When rhombohedral InCuSi₂O₆ (space group #146) is calculated with HSE06, the calculated occupied-unoccupied gap is 2.113 eV.

When the trigonal Au₂Ca₂AsSb(112̄0) surface (space group #156) (thickness t = 9.0 Å) is calculated with r2SCAN, the electron affinity is 3.12 eV.

When Ca substituting for Ru in FeSi-type RuSi (space group P213) (1 in 16) is calculated with PBEsol, the calculated occupied-unoccupied gap is 0.000 eV.

When Li substituting for Cd (next to 4 Se) in MgCd4S3Se2 (space group Cm) (1 in 12) is calculated with OFR2, the calculated widest band gap in the vicinity of the Fermi level is 1.156 eV and the calculated occupied-unoccupied gap is 0.000 eV.

When the (100) surface of ZrMnPt2 (space group I-4m2) (3.9 Å film) is calculated with HSE06 (remark: doubtful: it includes the strain energy of another functional's geometry), the surface energy σ is 1.59 J/m2.

When orthorhombic ordered Ba₀.₇₅Ca₀.₂₅Se (space group #65) is calculated with GW (G₀W₀@r²SCAN), the calculated widest band gap in the vicinity of the Fermi level is 2.997 eV and the calculated occupied-unoccupied gap is 2.997 eV.

When a neutral C-on-N antisite in a sheet of CuC4N2H4Cl2 (26-atom cell) is calculated with WC, the ionization potential (IP) is 5.52 eV.

We ran HSE12s on a neutral Zn vacancy (next to 2 S and 2 Se) in CdZn3S3Se (space group Pma2) (32-atom cell) (remark: doubtful) and found that its net magnetic moment of the simulation cell (spin only) is 2 μB.